{"formula": "Si0.5Ge0.5(100)-(2×1), with one Cl on each dimer atom", "case": "intact adsorbed Hf(NMe2)4, coverage 0.82 per nm²", "xc": "r2SCAN on r2SCAN+rVV10 geometries", "remark": "one random arrangement of the alloy; at best metastable, as a reacted form is lower", "ΔE_vac relative to the adsorbate-free surface [eV]": -1.18}
{"formula": "amorphous HfO2 with 6.7 F per nm²", "case": "reacted HBr (split into Br (on Hf) and H (on O)), coverage 0.84 per nm²", "xc": "r2SCAN on r2SCAN+rVV10 geometries", "remark": "one small patch, and a learned potential made the glass; the surface is metastable, as it has a lower form; other products may be lower", "ΔE_vac relative to the adsorbate-free surface [eV]": 0.44}